First-principles data

Formula & Symmetry & Case & Method & Remark & Result \\
\hline
TiWN2 & P-6m2, no. 187 & - & PBEsol+SOC & - & mean Fermi velocity 2.433 10⁵ m/s \\
Ru2CoAg & Pmmm & - & DFT-PBE & doubtful & mean Fermi velocity 2.539 10⁵ m/s \\
SiGe & P63/mmc & - & RPBE & - & mean Fermi velocity 11.72 10⁵ m/s; energy relative to the P-6m2 structure 345.2 meV/atom \\
SnCdSe2 & P4/mmm, no. 123 & +2.4% uniaxial strain along [001] & DFT-PBE & doubtful & mean Fermi velocity 6.573 10⁵ m/s \\
AuAg3 & Cmmm & +1.5% uniaxial strain along [001] & DFT-PBE & doubtful & mean Fermi velocity 11.20 10⁵ m/s; energy relative to the unstrained cell 1.470 meV/atom \\
Au2InSn & P4/mmm, no. 123 & - & r2SCAN+rVV10 & - & mean Fermi velocity 12.00 10⁵ m/s \\
Ag2NiAl & P3m1, no. 156 & at 2.5 GPa & DFT (r2SCAN) & doubtful & mean Fermi velocity 5.816 10⁵ m/s \\
ordered TiSi0.5Ge0.5 & C2/m, no. 12 & +1% biaxial strain in the (001) plane & DFT-PBEsol & doubtful & mean Fermi velocity 3.658 10⁵ m/s \\
HfMoN2 & P-3m1, no. 164 & - & DFT (LDA) & doubtful & mean Fermi velocity 3.537 10⁵ m/s \\
L12 Ni3Ge & Pm-3m & - & PW91 & - & mean Fermi velocity 1.648 10⁵ m/s \\
RhAgCu & P3m1 & - & PW91 & doubtful & mean Fermi velocity 3.615 10⁵ m/s \\
Au & Fm-3m & - & WC+SOC & - & mean Fermi velocity 12.79 10⁵ m/s \\